Calculated properties

DD-PBE0 on HSE06 geometries gives the Se_Si–V_Si complex in Si (charge +1, spin 1/2, about Cs symmetry, nucleus: Si with 4 Si at 2.35 to 2.36 Å, 5.89 Å from the atom with the most spin) (remark: the isotropic part lacks core polarization) an isotropic part of the ²⁹Si hyperfine tensor of -11.2 MHz and an anisotropic HF interaction constant b for ²⁹Si (defined by A∥ = a + 2b) of -1.81 MHz.